Crystal & Space group & Case & experiment & Functional & Remark & Result \\
\hline
pyrochlore samarium stannate & - & - & - & Boltzmann equation in the hybrid HSE06 & - & share of the lattice thermal conductivity that is tunnelling between modes at 300 K by the Boltzmann equation in HSE06 12.37 %; ratio of the best direction's lattice thermal conductivity to the worst's at 300 K by the Boltzmann equation in HSE06 1.00; lattice thermal conductivity in its worst direction at 300 K by the Boltzmann equation in HSE06 3.82 W/(m K); mean width of the phonons, as a share of their frequency, at 300 K by the Boltzmann equation in HSE06 3.57 %; mean lattice thermal conductivity at 300 K by the Boltzmann equation in HSE06 3.82 W/(m K); mean lattice thermal conductivity in HSE06 at 300 K in grains of 20 nm 1.68 W/(m K) \\
eta-W$_3$Fe$_3$N & - & - & - & r2SCAN, with independent particles & - & film's extinction coefficient k at 193 nm 2.55; film's refractive index n at 193 nm 1.72; thickness for an optical density of 3 at 193 nm 42 nm \\
AlCl3 & C2/m & - & - & r2SCAN+rVV10 & - & shear modulus 5 GPa; Young's modulus 13 GPa \\
potassium thorium oxide (K$_4$ThO$_4$) & P$\bar{1}$ & - & - & r2SCAN, harmonic & - & lowest optical phonon at Γ (negative if imaginary) by r2SCAN 43 cm⁻¹; highest phonon at Γ without the LO shift by r2SCAN 624 cm⁻¹; lowest phonon among the waves that double the cell (negative if imaginary) by r2SCAN 13 cm⁻¹; most imaginary phonon (negative, or 0 if there is none) by r2SCAN 0 cm⁻¹; top of the phonon spectrum by r2SCAN 627 cm⁻¹; mean phonon frequency by r2SCAN 198 cm⁻¹ \\
lanthanum thorium selenide (La$_2$ThSe$_5$) & Pnma & (103) face & - & DFT-r2SCAN & perhaps lowered by a distortion & surface energy 0.62 J/m2 \\
tin vanadium oxide (SnV$_2$O$_6$) & C2/m & - & - & r2SCAN+U & - & bulk modulus 217 GPa \\
strontium manganese sulfide (Sr$_2$MnS$_3$) & Pnma & - & - & time-dependent r2SCAN & - & main peak of electron energy loss by TDDFT 16.7 eV \\
LiCoSbO4 & Imma & - & - & DFT-r2SCAN & - & shear modulus 58 GPa; Young's modulus 148 GPa \\
Cr1 P1 S2 Se2 & C2/m & - & - & r2SCAN+DMFT at 600 K with no U on the anions & - & photon energy at which an insulator's absorption reaches 5 per μm by DMFT 1.6 eV; solar absorptance of an insulator's 200 nm film by DMFT 58 %; absorption coefficient at 633 nm by DMFT 14.0 per μm; reflectance at 633 nm by DMFT 30 %; gap of the paramagnet in DMFT's optics 1.2 eV \\
BiS2 & C2/m & - & - & r2SCAN's bands fitted to HSE06's (with spin-orbit coupling) & - & band gap of the bands used, in HSE06 with spin-orbit coupling 1.23 eV \\
hafnium zirconium nitride (Hf$_2$Zr$_3$N$_4$) & C2/m & - & - & DFT-r2SCAN & - & phonon-limited resistivity at 300 K along the best direction in r2SCAN 35.43 μΩ cm; ratio of the highest to the lowest resistivity by direction in r2SCAN 1.49; phonon-limited resistivity at 77 K by Ziman's formula in r2SCAN 5.02 μΩ cm; rise of the phonon-limited resistivity with temperature at 300 K in r2SCAN 0.418 % per K; Drude lifetime of the electrons at 300 K in r2SCAN 6.2 fs; plasma energy in r2SCAN 4.26 eV \\
iridarsenite (IrAs2) & P21/c & - & optical gap 1.0 eV (298 K, approximate) & G0W0 with spin-orbit coupling & - & calculated band gap 1.17 eV \\
rutile SnO2 & P42/mnm & - & electronic permittivity 4 (rutile) & r2SCAN with independent particles and HSE06's gap & - & Abbe number 30.7; spread of the onset of absorption between polarisations 0.67 eV; electronic permittivity by independent particles 3.74; limiting solar efficiency of a film 500 nm thick 0.7 %; absorption coefficient at 589 nm 0.00 per μm \\
ScNbGe & P4/nmm & - & - & DFT-r2SCAN & - & volume 19.0 Å³/atom \\
scandium tin telluride (Sc$_2$SnTe$_4$) & Pnma & temperature: 300 & - & Boltzmann equation in r2SCAN & - & mean width of the phonons, as a share of their frequency, at 300 K by the Boltzmann equation in r2SCAN 17.69 % \\
calcium copper vanadium oxide (CaCuV$_2$O$_7$) & P2$_1$/c & - & - & r2SCAN+U & - & density 3.59 g/cm³; energy above competing phases 29 meV/atom \\
Mg3Fe8Cd & R3m & - & - & DFT-r2SCAN & - & volume 14.6 Å³/atom \\
chromium tantalum oxide (CrTaO$_5$) & P4/n & - & - & r2SCAN+U+rVV10 & - & density 5.88 g/cm³; energy above competing phases 113 meV/atom; states at Fermi level 0.31 per eV per atom \\
(110) Sb1 Sc3 Te3 surface & Pm$\bar{3}$m & - & - & r2SCAN+rVV10 & - & work function 4.48 eV \\
magnesium palladium phosphide (Mg$_2$Pd$_6$P) & Immm & - & - & r2SCAN, from the optical spectrum & - & plasma energy of the free electrons 3.82 eV \\
Sc2HfO5 & Cmcm & - & - & DFT-r2SCAN & - & density 5.40 g/cm³; energy above competing phases 15 meV/atom; cohesive energy 7.40 eV/atom \\
rubidium magnesium aluminum fluoride (RbMgAlF$_6$) & Imma & - & - & an optimally tuned hybrid (PBE-based, with a spin-orbit correction) & - & calculated excess of the least direct gap over the band gap, by the optimally tuned hybrid 0.20 eV \\
As1 Cd1 Ga1 S1 & R3m & - & - & PBEsol, with HSE06's band energies & - & acoustic phonons' share of the electrons' resistance, to the nearest 5% 5 %; momentum relaxation time of electrons 170 fs; electron mobility from full matrix elements, along the best axis 3800 cm²/(V s); size of the Seebeck coefficient with 10¹⁸ electrons per cm³, by that model 160 μV/K; electrons' density-of-states mass on HSE06's bands 0.09 mₑ; electron mobility in the basal plane, where the crystal is tetragonal, trigonal or hexagonal 3800 cm²/(V s) \\
magnesium manganese oxide (MgMn$_5$O$_8$) & I$\bar{4}$m2 & - & - & r2SCAN+U & the magnetic order is undecided & net magnetic moment 0.36 μB/atom \\
ZrNb2C3 & P-3m1 & - & - & isotropic Eliashberg theory in r2SCAN & - & superconducting temperature by isotropic Eliashberg theory in r2SCAN 8.6 K \\
S4 Si1 Sr2 & P2$_1$/m & - & - & DFT-r2SCAN & - & bulk modulus 38 GPa \\
Mg1 O4 Te1 & P2/c & - & - & DFT-HSE06 & - & calculated band gap 3.79 eV \\
Cd5 O1 S4 & I$\bar{4}$m2 & - & - & DFT-HSE06 & - & calculated least direct gap 1.80 eV \\
Mn-Fe compound MnFe$_8$ & I4/mmm & - & - & DFT-r2SCAN & - & net magnetic moment 1.88 μB/atom \\
Sc4S3 & Cmmm & - & - & DFT-r2SCAN & - & phonon-limited resistivity at 300 K along the best direction in r2SCAN 37.34 μΩ cm \\
Ni4 Sb3 Te5 & R3 & - & - & DFT-r2SCAN & - & density 8.00 g/cm³; energy above competing phases 64 meV/atom; cohesive energy 3.30 eV/atom; states at Fermi level 0.52 per eV per atom \\
ScInSe2 & R-3m & - & - & phonons at Γ and the response to a field (r2SCAN+rVV10) & - & static permittivity, as AMSET was given it 40.7; polar phonon's effective energy 19 meV \\